Calculated properties

CaPd₇ (#225), neutral palladium vacancy defect (next to 12 Pd), Pd-rich case, periodic cell with 32 atoms by PET-MAD-S 1.6 (machine-learned potential) => defect formation energy 2.1 eV
ZrSi₃O₈ (#65), neutral silicon vacancy defect (site 2 of 2), 24-atom supercell, elemental reference states by r2SCAN => defect formation energy 12.8 eV
Ru₂Cu₃Al₁₀ (#2), neutral aluminum vacancy defect (site 1 of 5), 30-atom supercell, elemental reference states by r2SCAN => defect formation energy 2.7 eV
TaFe2Al (P4/mmm), neutral Ta vacancy, 32-atom cell, from the pure elements by r2SCAN+rVV10 => defect formation energy 4.8 eV
InGa₄BP₆ (#156), neutral gallium-on-indium antisite, 48-atom supercell, elemental reference states by rev-vdW-DF2 (remark: doubtful: it includes the strain energy of another functional's geometry) => defect formation energy -0.9 eV
TiMoAlN (#164), neutral molybdenum vacancy defect, 32-atom supercell, elemental reference states by PBEsol => defect formation energy 0.5 eV
Au5Sn2Sb2 (C2/m), neutral Sn vacancy, 27-atom cell, from the pure elements by GAM (remark: doubtful: it includes the strain energy of another functional's geometry) => defect formation energy 0.2 eV
TiMoMn₄ (#216), neutral manganese-on-titanium antisite, 24-atom supercell, elemental reference states by SOGGA => defect formation energy 0.8 eV
BaSrBiAt (#160), neutral barium-on-strontium antisite, 28-atom supercell, elemental reference states by HSE06 => defect formation energy -0.2 eV
Ba₂Pt₃ (#15), neutral interstitial platinum, Ba-rich case, periodic cell with 30 atoms by r2SCAN => defect formation energy 2.8 eV
ScPt₂Ag (#139), neutral silver-on-platinum antisite, 32-atom supercell, elemental reference states by r2SCAN+rVV10 => defect formation energy 1.1 eV
CdCrF6 (R-3), neutral Cr-on-Cd antisite, 32-atom cell, from the pure elements by PBEsol => defect formation energy -1.7 eV